First-principles data

SevenNet-0 (machine-learned potential) gives ScTaO4 (space group C2/c) a V/N of 11.4 Å3/atom.